Simulation summary

orthorhombic TiHfCN (space group Pmm2), Bi_Ti defect (next to 2 C and 4 N), 1 in 8 / rev-vdW-DF2 (remark: doubtful: it includes the strain energy of another functional's geometry) / ΔE_sub: 7.9 eV
tetragonal Sr4Mg3Al (space group P4/mmm) / vdW-DF3-opt2 (remark: doubtful: it includes the strain energy of another functional's geometry) / formation energy from the elements: -0.1 eV/atom